Calculated properties

When the reaction Ru(hfac)* + H* → Ru* + Hhfac* on Ru(0001) (Hhfac: hexafluoroacetylacetone (enol), hfac: hexafluoroacetylacetonate) is calculated with harmonic transition-state theory on optB88-vdW//rev-vdW-DF2 (remark: the same calculation in rev-vdW-DF2 missed its lab check on barriers; the saddle is only one stage's, and another may be higher; the barrier may be far too high, as the path may not begin at the reactant's lowest pose; DFT didn't follow the whole path), the log10(k$_{f}$/s⁻¹) at 200 °C, per site at unit coverages is -4.7, the log10(k$_{f}$/s⁻¹) at 300 °C, per site at unit coverages is -1.5, the log10(k$_{f}$/s⁻¹) at 400 °C, per site at unit coverages is 0.8 and the lg(k$_{rev}$/s⁻¹) at 300 °C, site-normalised, unit coverages is 2.2.

We ran harmonic transition-state theory on r²SCAN+rVV10//rev-vdW-DF2 on the reaction cyclo[C(CH2CH3)(O)CHCHCHCHCH]* → PhEt* + O* on Mo(110) (PhEt: ethylbenzene) (remark: the same calculation in rev-vdW-DF2 missed its lab check on barriers) and found that its log10 of the forward rate constant in s⁻¹ at 200 °C is 12.0, its log10 of the forward rate constant in s⁻¹ at 300 °C is 12.2, its log10 of the forward rate constant in s⁻¹ at 400 °C is 12.4 and its lg(k$_{rev}$/s⁻¹) at 300 °C, site-normalised, unit coverages is -5.3.